Simulation summary

* Sc4SiTe2Se (space group P2/m, #10): r²SCAN elastic modulus c46 16.1 GPa
* NaGaHfBr6 (space group P-31c, #163): r2SCAN+rVV10 principal component of the electric field gradient at the bromine site 16.4 ×10²¹ V/m², Br quadrupolar asymmetry parameter ηQ 0.47, Br quadrupolar coupling constant CQ (absolute value) 122 MHz, highest Br NQR frequency 63.3 MHz
* Ac2CdMnO6 (space group C2/m, #12): r2SCAN+U separation of the two highest valence bands in the VBM spin channel 0.00 eV
* MoNiPt (space group Imm2, #44): r²SCAN molybdenum 4d density of states at the Fermi energy per eV per molybdenum atom 0.90, nickel 3d density of states at the Fermi energy per eV per nickel atom 0.56, platinum 5d density of states at the Fermi energy per eV per platinum atom 0.30